{"formula": "zircon-type ZrSiO4", "case": "N substitutional on O (N_O), charge +2, spin 1/2, about C1 symmetry, nucleus: Zr with 7 O at 2.02 to 2.45 Å and 1 N at 2.21 Å, 2.21 Å from the atom with the most spin", "xc": "r2SCAN on HSE06 geometries", "remark": "a lower, rearranged state exists; the isotropic part is numerically unsure by about 3 MHz; the isotropic part lacks core polarization; in a test radical the isotropic part was over 25% off the all-electron value", "isotropic ⁹¹Zr hyperfine coupling a [MHz]": 6.88}
{"formula": "HfZrO4", "sg": "Pc", "case": "Y on Zr's site next to a vacancy of O, polar orthorhombic phase, Hf and Zr in alternate (001) planes, charge +2, spin 1/2, on the O site with 1 Hf and 2 Zr at a mean 2.11 Å, about C1 symmetry, nucleus: Zr with 7 O at 2.02 to 2.27 Å, 3.07 Å from the atom with the most spin", "xc": "DD-PBE0 on HSE06 geometries", "remark": "the isotropic part is numerically unsure by about 3 MHz; the isotropic part lacks core polarization", "isotropic ⁹¹Zr hyperfine coupling a [MHz]": 3.51}
{"formula": "baddeleyite (zirconium dioxide)", "case": "Cl-Ta pair (Cl_O–Ta_Zr), charge 0, spin 1, on the O site with 3 Zr at a mean 2.09 Å, about C1 symmetry, nucleus: Zr with 6 O at 2.03 to 2.26 Å and 1 Cl at 2.61 Å, 3.63 Å from the atom with the most spin", "xc": "DD-PBE0 on HSE06 geometries", "remark": "hardly checked against measurements for such a metal; the isotropic part is numerically unsure by about 3 MHz; the isotropic part lacks core polarization", "isotropic ⁹¹Zr hyperfine coupling a [MHz]": -4.85}
{"formula": "aluminum nitride", "case": "Zr-H pair (Zr_Al–H_i), charge +1, spin 1/2, about Cs symmetry, nucleus: Zr with 5 N at 2.04 to 2.90 Å and 1 H at 2.09 Å, part of the defect, 2.09 Å from the atom with the most spin", "xc": "HSE", "remark": "this charge is never the stable one; the isotropic part is numerically unsure by about 3 MHz; the isotropic part lacks core polarization", "isotropic ⁹¹Zr hyperfine coupling a [MHz]": 15.2}
{"formula": "α-quartz silica", "sg": "P3221", "case": "Zr-O pair (Zr_Si–O_i), charge +1, spin 1/2, about C1 symmetry, nucleus: Zr with 6 O at 1.89 to 2.52 Å, part of the defect, 2.32 Å from the atom with the most spin", "xc": "r2SCAN on HSE06 geometries", "remark": "the isotropic part is numerically unsure by about 3 MHz; the isotropic part lacks core polarization; in a test radical the isotropic part was over 25% off the all-electron value", "isotropic ⁹¹Zr hyperfine coupling a [MHz]": 3.46}